Computed values

formula, symmetry, system, theory, remark, result
Sn2ClF5, No. 107, on the lattice of Pb2ClF5, HSE06 hybrid DFT, without LO-TO splitting, highest zone-center phonon 539 cm-1
Rb2Na2SeTe, No. 99, -, DFT-LDA, -, formation energy -1.15 eV/atom